Computed values

With PW91, we obtain for a neutral C-site vacancy (site 2 of 2) in trigonal Ta6C2N [P312, #149] (27-atom simulation cell, with respect to the elemental phases) (remark: doubtful: it includes the strain energy of another functional's geometry) a formation energy E_f of 2.3 eV.
With PBEsol, we obtain for monoclinic TaAsP (1 0 0) [C2/m, #12] (8.0 Å thick film) an E_surf of 1.6 J m-2.
With r2SCAN, we obtain for monoclinic In3Al5P3As2Sb3 [Pm, #6] an electron effective mass m* of 0.13 mₑ.
With PBE, we obtain for tetragonal Sn2Si5C [P-42m, #111] (remark: doubtful: the cell and its end members may not have kept one structure) a formation energy referenced to the P-43m phases of Sn3Si5 and Si5C3 of 233.9 meV atom⁻¹.
In experiments on TaC (phase not stated), the mean surface energy is 1.29 J/m² (1373 K). Calculations on rock-salt TaC (1 1 0) [Fm-3m, #225] (11.0 Å thick film) with r2SCAN (remark: doubtful: it includes the strain energy of another functional's geometry) yield an E_surf of 3.4 J m-2.
With r2SCAN, we obtain for neutral Li in an interstitial position in orthorhombic GeSiO4 [C2221, #20] (supercell of 24 atoms) a theoretical largest energy gap near the Fermi level of 4.726 eV and a theoretical gap between the highest occupied and lowest unoccupied levels of 0.000 eV.
Calculations on cubic HfP [Fm-3m, #225] with PBEsol (remark: doubtful: it includes the strain energy of another functional's geometry) yield a ΔHf of -1.3 eV/atom.
With r2SCAN, we obtain for orthorhombic MoHfAs2 (0 1 0) [Imm2, #44] (3.5 Å thick film) (remark: doubtful: it includes the strain energy of another functional's geometry) an E_surf of 1.6 J m-2.
Calculations on an ultrathin sheet of rhombohedral graphite (C) (3-layer slab) with rev-vdW-DF2 yield a mean nearest-neighbour (NN) spacing of 1.423 Å, a height difference Δz between the highest and lowest atoms of 6.658 Å and a mean interlayer spacing ⟨d⟩ of 3.329 Å.
Experiment gives TiO2 (rutile, P42/mnm) an electron affinity of 4 eV. With PBE, we obtain for columbite TiO2 (1 0 0) (9.1 Å thick film) an electron affinity (EA) of 5.3 eV.
With PBE, we obtain for Mo at the Nb position in cubic BiNbK2O6 [Fm-3m, #225] (1-in-4 replacement) a substitutional energy of 1.8 eV.
With PBE+D3(BJ), we obtain for an ultrathin sheet of monoclinic SnHf3Se2S6 [C2/m, #12] (2-layer slab) a cleaving energy of 0.4 J m-2.